Computed values

* Zr3CaN4 (Pm-3m): r²SCAN bulk modulus 229 GPa
* In2CuCa (Cmcm): PBEsol bulk modulus 59 GPa
* FeNi2Se4 (C2/m): r²SCAN bulk modulus 68 GPa
* CdLu2O4 (Fd-3m): r²SCAN bulk modulus 138 GPa
* GaSc6S4 (Cmcm): r²SCAN+rVV10 bulk modulus 98 GPa
* ScTi2Al5 (I4/mmm): r²SCAN bulk modulus 104 GPa
* ScHf2Sb (Cmcm): r²SCAN bulk modulus 94 GPa
* MgCu2SiSeS3 (Cm): r²SCAN+rVV10 bulk modulus 80 GPa